{"formula": "HgTe", "sg": "P42/mnm", "xc": "MS-PBEl", "formation energy [eV per atom]": -0.19, "lab value": "HgTe (F-43m): formation enthalpy = -33.9 kJ/mol (298 K)"}
{"formula": "K2Zn2ScInCl12", "sg": "C2", "xc": "PBEsol", "formation energy [eV per atom]": -1.59}
{"formula": "NiAl2B2", "sg": "P4/mbm", "xc": "vdW-DF-cx", "remark": "doubtful: it includes the strain energy of another functional's geometry", "formation energy [eV per atom]": -0.21}
{"formula": "Y3Cu2Zn4", "sg": "C2/m", "xc": "r²SCAN+SOC", "remark": "doubtful: it includes the strain energy of another functional's geometry", "formation energy [eV per atom]": -0.37}
{"formula": "Ti3Se3S2Te", "sg": "Cm", "xc": "r²SCAN+D3(BJ)", "formation energy [eV per atom]": -1.32}
{"formula": "Mg4Pt5Cu", "sg": "P4/mmm", "xc": "PBEsol", "formation energy [eV per atom]": -0.68}
{"formula": "La5YSb6", "sg": "C2/m", "xc": "r²SCAN+SOC", "remark": "doubtful: it includes the strain energy of another functional's geometry", "formation energy [eV per atom]": -1.51}
{"formula": "MgGePAs", "sg": "I2_12_12_1", "xc": "r2SCAN", "formation energy [eV per atom]": -0.38}
{"formula": "Ba2Cu3O5", "sg": "Cmmm", "xc": "PBEsol", "formation energy [eV per atom]": -1.46}
{"formula": "HfTiTe2", "sg": "P-62m", "xc": "HSE06", "formation energy [eV per atom]": -0.76}
{"formula": "In4GaB3Sb8", "sg": "P3m1", "xc": "r²SCAN+rVV10", "remark": "doubtful: it includes the strain energy of another functional's geometry", "formation energy [eV per atom]": 0.25}
{"formula": "rock-salt ThC", "sg": "Fm-3m", "xc": "r2SCAN", "formation energy [eV per atom]": -0.48, "lab value": "formation enthalpy = -123.8 kJ/mol (face-centred cubic, 298 K)"}
{"formula": "Ga4Bi3Sb", "sg": "P-43m", "xc": "PBEsol", "formation energy [eV per atom]": 0.01}
{"formula": "ZrAg2In", "sg": "P4mm", "xc": "r2SCAN", "formation energy [eV per atom]": -0.12}
{"formula": "Zr5FePt2", "sg": "Pbam", "xc": "r2SCAN", "formation energy [eV per atom]": -0.59}
{"formula": "Zr3Co2RhCu3Si6", "sg": "F222", "xc": "BEEF-vdW", "remark": "doubtful: it includes the strain energy of another functional's geometry", "formation energy [eV per atom]": -0.61}
{"formula": "Cs2CaSe2", "sg": "Ibam", "xc": "r²SCAN+SOC", "remark": "doubtful: it includes the strain energy of another functional's geometry", "formation energy [eV per atom]": -1.67}
{"formula": "Mg5Ta4", "sg": "I4/mmm", "xc": "AM05", "remark": "doubtful: it includes the strain energy of another functional's geometry", "formation energy [eV per atom]": 0.21}
{"formula": "NiAgCu5", "sg": "I4mm", "xc": "PBEsol", "formation energy [eV per atom]": 0.06}
{"formula": "Hf2AlN MAX phase", "xc": "OFR2", "remark": "doubtful: it includes the strain energy of another functional's geometry", "formation energy [eV per atom]": -1.22}
{"formula": "Cu3AgGa2Al2Te8", "sg": "C2", "xc": "PET-OMAD-S (machine-learned potential)", "formation energy [eV per atom]": -0.24}
{"formula": "Cs3ReO4", "sg": "I-42m", "xc": "MACE-MPA-0 (machine-learned potential)", "formation energy [eV per atom]": -1.75}
{"formula": "Cu2STe", "sg": "P4mm", "xc": "r²SCAN+D3(BJ)", "formation energy [eV per atom]": -0.14}
{"formula": "TaNi4P2", "sg": "P4_2/mnm", "xc": "MACE-MPA-0 (machine-learned potential)", "formation energy [eV per atom]": -0.58}